Pd4Mg8Sr (space group I4/mmm, tetragonal)
functional: r²SCAN
interband ε2 (0.5 eV): 118
interband ε2 (0.75 eV): 48
interband ε2 (1 eV): 28
interband ε2 (1.25 eV): 20
interband ε2 (1.5 eV): 14
interband ε2 (2 eV): 9.5

Al2La (space group Imma, orthorhombic)
functional: r²SCAN
interband ε2 (0.5 eV): 42
interband ε2 (0.75 eV): 38
interband ε2 (1 eV): 33
interband ε2 (1.25 eV): 31
interband ε2 (1.5 eV): 30
interband ε2 (2 eV): 27

Au2Lu (space group I4/mmm, tetragonal)
functional: r²SCAN
interband ε2 (0.5 eV): 11
interband ε2 (0.75 eV): 9.6
interband ε2 (1 eV): 9.0
interband ε2 (1.25 eV): 9.2
interband ε2 (1.5 eV): 13
interband ε2 (2 eV): 27

RhPd3Pt2 (space group P4/mmm)
functional: r²SCAN
interband ε2 (0.5 eV): 134
interband ε2 (0.75 eV): 79
interband ε2 (1 eV): 51
interband ε2 (1.25 eV): 39
interband ε2 (1.5 eV): 32
interband ε2 (2 eV): 21

Ba3In2Sn2 (space group C2/m)
functional: r²SCAN
interband ε2 (0.5 eV): 14
interband ε2 (0.75 eV): 16
interband ε2 (1 eV): 15
interband ε2 (1.25 eV): 13
interband ε2 (1.5 eV): 12
interband ε2 (2 eV): 13

Zn6LaCa2 (space group P6/mmm, hexagonal)
functional: r²SCAN
interband ε2 (3 eV): 3.8
interband ε2 (5 eV): 7.0

Pd5AgGa (space group P4/mmm)
functional: r²SCAN
interband ε2 (3 eV): 10
interband ε2 (5 eV): 5.1

Ga2PdFe (space group P4/mmm, tetragonal)
functional: r²SCAN
interband ε2 (0.5 eV): 16
interband ε2 (0.75 eV): 17
interband ε2 (1 eV): 18
interband ε2 (1.25 eV): 20
interband ε2 (1.5 eV): 23
interband ε2 (2 eV): 25

LaN2 (space group C2/c, monoclinic)
functional: r²SCAN
interband ε2 (0.5 eV): 18
interband ε2 (0.75 eV): 4.3
interband ε2 (1 eV): 1.7
interband ε2 (1.25 eV): 1.0
interband ε2 (1.5 eV): 0.80
interband ε2 (2 eV): 0.83

La2Ge2Bi (space group Cmmm, orthorhombic)
functional: r2SCAN+rVV10
interband ε2 (0.5 eV): 24
interband ε2 (0.75 eV): 30
interband ε2 (1 eV): 27
interband ε2 (1.25 eV): 27
interband ε2 (1.5 eV): 23
interband ε2 (2 eV): 21

SrRh6GeSb3 (space group P-6m2)
functional: r²SCAN
interband ε2 (3 eV): 13
interband ε2 (5 eV): 6.9

La4PSeS2 (space group P2/m, monoclinic)
functional: r2SCAN+rVV10
interband ε2 (0.5 eV): 34
interband ε2 (0.75 eV): 7.8
interband ε2 (1 eV): 3.0
interband ε2 (1.25 eV): 1.8
interband ε2 (1.5 eV): 1.2
interband ε2 (2 eV): 1.3